[GW (G0W0@r2SCAN)] Cs2LuYSi2S8 (space group P21), start: r²SCAN: calculated VBM–CBM gap = 4.8 eV
[r2SCAN] SrPdS2 (space group I41/amd, no. 141): calculated VBM–CBM gap = 1.1 eV
[r2SCAN] Ba12BiV7O32 (space group Cm, no. 8): calculated VBM–CBM gap = 3.0 eV
[r2SCAN] PtTl (space group P6/mmm, no. 191): calculated VBM–CBM gap = 0.0 eV
[GW (G0W0@HSE06)] RuPt2Sb2As2Te2 (space group Pbca, no. 61), start: HSE06: calculated VBM–CBM gap = 0.3 eV
[HSE06] CuTcO4 (space group Cmcm): calculated VBM–CBM gap = 1.0 eV
[G0W0 with spin-orbit coupling] RbKNaBiTe3 (space group P213, no. 198): calculated VBM–CBM gap = 2.4 eV
[r2SCAN] CsBa7Zr8O24 (space group Pm-3m): calculated VBM–CBM gap = 0.0 eV